First-principles data

Within GFN1-xTB (tight binding), Ga4PN3 in R3m is found to have a cell volume per atom of 15.5 Å³/atom.
MgGaScSe2Te2 in C2 was studied in HISS, where its theoretical min. direct gap equals 2.280 eV.
Within r2SCAN meta-GGA, La4CuAu2Ge in Pmm2 is found to have a transverse elastic wave velocity in the polycrystal of 1.242 km s⁻¹ and a θ<sub>D</sub> from elastic constants of 139.3 K.
Within PET-MAD-S 1.6 (machine-learned potential), K<sub>3</sub>H<sub>2</sub>F in I4/mmm is found to have a cell volume per atom of 20.8 Å³/atom.
Pt5Se6Te4 in P3m1 (at 1 GPa) was studied in r2SCAN meta-GGA, where its density of states N(E) averaged over approximately E<sub>F</sub> ± 0.4 eV equals 0.303 states/eV per atom.
the Ni-Ag compound Ni<sub>4</sub>Ag in C2/m was studied in r²SCAN+rVV10, where its theoretical band-gap energy equals 0.00 eV.
tin platinum selenide (Sn<sub>2</sub>PtSe<sub>6</sub>) in P-31m (-0.75% (0001) biaxial strain) was studied in DFT-LDA, where its E<sub>strained</sub> − E<sub>unstrained</sub> equals 1.032 meV per atom and its mean in-plane stress (negative in compression) equals -0.957 GPa.
Within HSE06 hybrid DFT, scandium hafnium nitride (Sc<sub>2</sub>HfN<sub>2</sub>) in Immm is found to have a density of states N(E) averaged over approximately E<sub>F</sub> ± 0.2 eV of 0.402 states/eV per atom, a modulus of rigidity (Hill average) of 112.9 GPa, a Young's modulus (Voigt–Reuss–Hill average) of 277.6 GPa, a Hill-averaged Poisson ratio of 0.229, a polycrystalline longitudinal sound velocity of 6.731 km s⁻¹ and a transverse elastic wave velocity in the polycrystal of 3.989 km s⁻¹.
Within DFT (PBEsol), potassium silver zinc sulfide (KAgZn<sub>3</sub>S<sub>4</sub>) in Cm is found to have a formation energy from the elements of -0.72 eV per atom.
ordered HgS<sub>0.5</sub>Te<sub>0.5</sub> in P-4m2 (+2% (001) biaxial strain) was studied in r2SCAN meta-GGA, where its E<sub>strained</sub> − E<sub>unstrained</sub> equals 2.910 meV per atom and its mean in-plane stress (negative in compression) equals 0.742 GPa.
Within HISS, TiSnS2Se2 in Pm (remark: doubtful) is found to have a theoretical min. direct gap of 1.169 eV.
Within DFT (PBEsol), sodium copper sulfide (NaCuS) in P6<sub>3</sub>/mmc is found to have a formation energy from the elements of -0.68 eV per atom.